{"formula": "hafnium oxide (HfO2)", "sg": "Pca21, #29", "case": "Ta_Hf, ground-state structure at each charge state q", "xc": "DD-r2SCAN", "remark": "the supercell may bias an open shell's anisotropy; not checked against measurements", "lowest principal value of the elastic dipole (positive if it expands the crystal) (charge -1, Fermi level at the valence band top) [eV]": 0.0, "middle principal value of the elastic dipole (positive if it expands the crystal) (charge -1, Fermi level at the valence band top) [eV]": 3.7, "highest principal value of the elastic dipole (positive if it expands the crystal) (charge -1, Fermi level at the valence band top) [eV]": 5.7}